Calculated properties

[r2SCAN+rVV10] a-LaAlO3, reaction La-O + CH3OH → La-OCH3 + H-O of one molecule with one La-O bond, one representative 2.33 Å bond, the attacked lanthanum having 7 O neighbours and the leaving O having 1 Al and 2 La neighbours at 98° and 131° from the bond, pre-reaction complex (remark: a learned potential made the glass; other bonds change too): partial charge of the attacked lanthanum from Bader analysis = 2.16 e, QTAIM charge of the leaving O atom = -1.50 e, Bader charge of the oxygen from the molecule = -1.30 e, atoms-in-molecules (AIM) net charge of the transferred hydrogen = 0.63 e
[r2SCAN+rVV10] a-La2O3, reaction La-O + NH3 → La-NH2 + H-O of one molecule with one La-O bond, at one 2.34 Å bond picked as typical, with the attacked La bonded to 7 O, and the leaving O to 4 La at angles of 96°, 102° and 102° to the bond, with the molecule beside it, before it reacts (remark: a learned potential made the glass; other bonds change too): partial charge of the attacked lanthanum from Bader analysis = 2.06 e, QTAIM charge of the leaving O atom = -1.38 e, Bader charge of the nitrogen from the molecule = -1.42 e, atoms-in-molecules (AIM) net charge of the transferred hydrogen = 0.45 e